Computed values

Compound, System, Method, Remark, Result
"aqueous-phase Si–O bond cleavage by H2O, aided by H3PO4, in the SiO_xN_y model cluster SiF3-OSi(NH2)3", "3 added explicit waters, c(etchant) = 1 mol/L, along the associative path", r²SCAN-D4/SMD//B3LYP-D4, this method missed its lab check, "Gibbs energy of the fifth transition state relative to the separated reactants (H transfer, 25 °C) -8.1 kJ/mol; Gibbs energy of the fifth intermediate relative to the separated reactants (adduct, 25 °C) -11.8 kJ/mol; Gibbs energy of the sixth transition state relative to the separated reactants (Si-O breaks, 25 °C) -2.3 kJ/mol; Gibbs energy of the product complex relative to the separated reactants (25 °C) -29.3 kJ/mol"
cleavage of the Ge–O bond by HF in water for the Ge(OH)F2-OGe(OH)3 cluster model of GeO2, "3 added explicit waters, c(etchant) = 1 mol/L, along the associative path", PBE0-D3(BJ)/SMD//B3LYP-D4, this method missed its lab check, "Gibbs energy of the fifth transition state relative to the separated reactants (Ge-O breaks, 25 °C) 17.3 kJ/mol; Gibbs energy of the product complex relative to the separated reactants (25 °C) -13.0 kJ/mol"
the aqueous cleavage of the Si-N bond of Si(NH2)F2-NHSiH3 (a cluster model of silicon nitride) by F⁻, "3 further explicit waters, etchant at 1 mol/L, associative path", PBE0-D3(BJ)/SMD//B3LYP-D4, "this method missed its lab check; in ωB97M-V/SMD it lies below a neighboring minimum, so is no barrier from that side", "Gibbs energy of the fifth transition state relative to the separated reactants (H transfer, 25 °C) 6.5 kJ/mol"
the aqueous cleavage of the Ge-O bond of Ge(OH)F2-OGe(OH)3 (a cluster model of GeO2) by OH⁻, "3 further explicit waters, etchant at 1 mol/L, associative path", r²SCAN-D4/SMD//B3LYP-D4, this method missed its lab check, "Gibbs energy of the fifth transition state relative to the separated reactants (2 H transfers, 25 °C) -63.2 kJ/mol; Gibbs energy of the fifth intermediate relative to the separated reactants (adduct, 25 °C) -74.8 kJ/mol; Gibbs energy of the sixth transition state relative to the separated reactants (Ge-O breaks, 25 °C) -72.6 kJ/mol; Gibbs energy of the product complex relative to the separated reactants (25 °C) -103.5 kJ/mol"
the aqueous cleavage of the Si-O bond of Si(OSiH3)3-OH (a cluster model of SiO2) by HF with HCl, "3 further explicit waters, etchant at 1 mol/L, its parts already together, associative path", LC-ωPBE-D3(BJ)/SMD//B3LYP-D4, this method missed its lab check, "Gibbs energy of the fifth transition state relative to the separated reactants (Si-O breaks, 25 °C) 44.4 kJ/mol; Gibbs energy of the product complex relative to the separated reactants (25 °C) 4.9 kJ/mol"
Si–N bond cleavage in Si(NH2)3-NHSiH3 (silicon nitride cluster model) via acid hydrolysis with aqueous H3O⁺, "3 added explicit waters, c(etchant) = 1 mol/L, along the associative path", ωB97M-V/SMD//B3LYP-D4, "this method missed its lab check; in ωB97M-V/SMD it lies below a neighboring minimum, so is no barrier from that side", "Gibbs energy of the fifth transition state relative to the separated reactants (H transfer, 25 °C) -54.2 kJ/mol"
silicon nitride wet-etch step in which H2O cleaves the Si-N bond of the model cluster Si(NH2)2F-NHSiH3 in aqueous solution, "microsolvated by 3 additional waters, in pure water, associative channel", r²SCAN-D4/SMD//B3LYP-D4, this method missed its lab check; the vibrations don't confirm a saddle, "Gibbs energy of the fifth transition state relative to the separated reactants (Si-N breaks, 25 °C) 10.7 kJ/mol"
aqueous Si-N bond scission in Si(NHSiH3)F2-NHSiH3 (a cluster representing silicon nitride) by HF in the presence of H3O⁺, associative route in 1 M pre-associated etchant with 3 extra explicit solvent waters, r²SCAN-D4/SMD//B3LYP-D4, this method missed its lab check, "Gibbs energy of the fifth transition state relative to the separated reactants (H transfer, 25 °C) -65.6 kJ/mol; Gibbs energy of the fifth intermediate relative to the separated reactants (adduct, 25 °C) -68.4 kJ/mol; Gibbs energy of the sixth transition state relative to the separated reactants (Si-N breaks, 25 °C) -20.8 kJ/mol; Gibbs energy of the product complex relative to the separated reactants (25 °C) -75.3 kJ/mol"
aqueous cleavage of the Si-O bond of SiF3-OGe(OH)3 (a cluster model of SiGe's oxide) by water (helped by H3PO4), "3 added explicit waters, c(etchant) = 1 mol/L, along the associative path", LC-ωPBE-D3(BJ)/SMD//B3LYP-D4, "this method missed its lab check; in ωB97M-V/SMD it lies below a neighboring minimum, so is no barrier from that side", "Gibbs energy of the fifth transition state relative to the separated reactants (H transfer, 25 °C) 27.2 kJ/mol; Gibbs energy of the sixth transition state relative to the separated reactants (Si-O breaks, 25 °C) 32.0 kJ/mol"